DFT results

HSEsol gives Sc<sub>2</sub>InAlO<sub>6</sub> [No. 146] (remark: doubtful: it includes the strain energy of another functional's geometry) an energy of mixing from InScO3 and AlScO3 in the R32 structure of -7.146 meV/atom.